DFT results

compound; space group; method; average bond length from Mo to its 14 closest atoms [Å]
TaMo3Ru4Au4; Imm2; r²SCAN; 2.920